DFT results

Task: estimate the HSE06 result for a N–Sc defect pair (N(O)–Sc(Hf)) in m-hafnium oxide.
Answer: binding energy Eb (positive = bound) for (N(O)–Sc(Hf))• formed from N(O)•• + Sc(Hf)′ 0.85 eV and binding energy Eb (positive = bound) for (N(O)–Sc(Hf))′′ formed from N(O)′ + Sc(Hf)′ -0.39 eV